Simulation summary

Formula & Case & Theory & Remark & Result \\
\hline
H_O (one H on an O site) in amorphous In-Ga-Zn oxide with In:Ga:Zn = 1:1:2 & N = 3 sites, environment 1 Ga + 2 Zn, mean & DFT-HSE06 & a learned potential made the glass; not checked against measurements; leaves out levels buried in the valence band; some of its traps are shallow in r2SCAN, and may ionise in a larger cell & E$_{KS}$ − E$_{CBM}$ for the filled defect level, q = -1 -0.71 eV \\
oxygen vacancy (V_O) in amorphous indium gallium zinc oxide with In:Ga:Zn = 2:1:1 & 4 sites averaged, 1 In and 2 Ga around the O site & DFT-HSE06 & a learned potential made the glass; probably too shallow; leaves out levels buried in the valence band; some of its traps are shallow in r2SCAN, and may ionise in a larger cell & E$_{KS}$ − E$_{CBM}$ for the filled defect level, q = 0 -1.47 eV \\
V_O defect in amorphous In-Ga oxide, In/Ga = 1/2 & 9 sites averaged, 1 In and 2 Ga around the O site & DFT-HSE06 & a learned potential made the glass; probably too shallow; leaves out levels buried in the valence band; some of its traps are shallow in r2SCAN, and may ionise in a larger cell & E$_{KS}$ − E$_{CBM}$ for the filled defect level, q = 0 -1.66 eV \\
V_O defect in amorphous Ga-Zn oxide, Ga/Zn = 1/1 & averaged across sites & HSE06 (relaxed in HSE06) & a learned potential made the glass; probably too shallow; leaves out levels buried in the valence band, so may be too shallow & E$_{KS}$ − E$_{CBM}$ for the filled defect level, q = 0 -2.15 eV \\
V_O defect in amorphous In-Ga oxide, In/Ga = 2/1 & 5 sites averaged, 1 In and 2 Ga around the O site & DFT-HSE06 & a learned potential made the glass; probably too shallow; leaves out levels buried in the valence band; some of its traps are shallow in r2SCAN, and may ionise in a larger cell & E$_{KS}$ − E$_{CBM}$ for the filled defect level, q = 0 -1.07 eV \\
hydrogen interstitial (H_i) in amorphous In-Zn oxide with In:Zn = 1:2 & averaged across sites & DD-PBE0 & a learned potential made the glass; not checked against measurements; leaves out levels buried in the valence band, so may be too shallow; some of its traps are shallow in r2SCAN, and may ionise in a larger cell & filled Kohn-Sham defect level relative to the conduction band minimum (charge -1, as a hydroxyl beside two trapped electrons) -1.16 eV \\
one hydrogen atom at an oxygen vacancy site in amorphous InGaZnO$_{4}$ with a low density of 5.24 g/cm³ & averaged across sites & DFT-r2SCAN & a learned potential made the glass; not checked against measurements; leaves out levels buried in the valence band, so may be too shallow; some of its traps are shallow in r2SCAN, and may ionise in a larger cell & E$_{KS}$ − E$_{CBM}$ for the filled defect level, q = -1 -0.39 eV \\
H_O (one H on an O site) in amorphous In-Ga-Zn oxide with In:Ga:Zn = 10:1:1 & averaged across sites & HISS & a learned potential made the glass; not checked against measurements; leaves out levels buried in the valence band, so may be too shallow; some of its traps are shallow in r2SCAN, and may ionise in a larger cell & E$_{KS}$ − E$_{CBM}$ for the filled defect level, q = -1 -0.98 eV \\